Calculations on an ordered monolayer of the alcohol C18H38O (R-OH → RO* + H*, R = octadecyl, H* on a surface anion) on bare tetragonal SrTiO3(001), SrO-ended (surface density 4.95 molecules per nm², 3 in each cell) with r2SCAN+rVV10 on rev-vdW-DF2 geometries (remark: not checked against measurements) yield a monolayer formation energy per molecule from the uncoated substrate and the vapor (negative values favorable) of -2.81 eV. With r2SCAN+rVV10 on rev-vdW-DF2 geometries, we obtain for an ordered monolayer of the carboxylic acid C7H5F9O2 (R-COOH → RCOO* + ½ H2, R = 1H,1H,2H,2H-perfluorohexyl) on bare (111)-oriented iridium surface (surface density 2.62 molecules per nm², 1 in each cell) (remark: not checked against measurements; a thicker slab probably binds a little more strongly) a monolayer formation energy per molecule from the uncoated substrate and the vapor (negative values favorable) of -1.42 eV. With r2SCAN+rVV10 on rev-vdW-DF2 geometries, we obtain for an ordered monolayer of the thiol C6H6S (R-SH → RS* + ½ H2, R = phenyl) on bare (111)-oriented aluminum surface (surface density 4.84 molecules per nm², 2 in each cell) (remark: not checked against measurements; a thicker slab binds a little more weakly) a monolayer formation energy per molecule from the uncoated substrate and the vapor (negative values favorable) of -1.29 eV. With optB88-vdW on rev-vdW-DF2 geometries, we obtain for an ordered monolayer of the thiol C6HF5S (R-SH → RS* + ½ H2, R = pentafluorophenyl) on clean (110) facet of RuAl (surface density 2.66 molecules per nm², 1 in each cell) (remark: not checked against measurements; r2SCAN+rVV10's magnetism here may be an artefact; a packing with broken molecules is lower, so the layer may not last) a monolayer formation energy per molecule from the uncoated substrate and the vapor (negative values favorable) of -2.38 eV. With rev-vdW-DF2, we obtain for an ordered monolayer of the phosphonic acid C12H24F3O3P (R-PO(OH)2 → RPO3H* + ½ H2, R = 12,12,12-trifluorododecyl) on bare (111)-oriented silver surface (surface density 3.47 molecules per nm², 1 in each cell) (remark: not checked against measurements) a monolayer formation energy per molecule from the uncoated substrate and the vapor (negative values favorable) of -2.02 eV, a ΔE_rxn per unit area (vs uncoated surface + gas, negative if exothermic) of -7.0 eV/nm² and a substrate work function before coating of 4.81 eV. With optB88-vdW on rev-vdW-DF2 geometries, we obtain for an ordered monolayer of the phosphonic acid C10H6F17O3P (R-PO(OH)2 → RPO3H* + ½ H2, R = 1H,1H,2H,2H-perfluorodecyl) on bare (111)-oriented palladium surface (surface density 3.05 molecules per nm², 1 in each cell) (remark: not checked against measurements; r2SCAN+rVV10's magnetism here may be an artefact) a monolayer formation energy per molecule from the uncoated substrate and the vapor (negative values favorable) of -2.23 eV. Calculations on an ordered monolayer of the alcohol C12H26O (R-OH → RO* + H*, R = dodecyl, H* on a surface anion) on rutile SnO2, clean (110) surface (surface density 3.11 molecules per nm², 2 in each cell) with r2SCAN+rVV10 on rev-vdW-DF2 geometries (remark: not checked against measurements; sensitive to the slab's thickness) yield a monolayer formation energy per molecule from the uncoated substrate and the vapor (negative values favorable) of -2.85 eV. Calculations on an ordered monolayer of the phosphonic acid C10H6F17O3P (R-PO(OH)2 → RPO3H* + H*, R = 1H,1H,2H,2H-perfluorodecyl, H* on a surface anion) on clean (10-10) facet of AlN (surface density 2.16 molecules per nm², 1 in each cell) with optB88-vdW on rev-vdW-DF2 geometries (remark: not checked against measurements; protons moved, so the layer isn't quite the equation's product) yield a monolayer formation energy per molecule from the uncoated substrate and the vapor (negative values favorable) of -7.80 eV.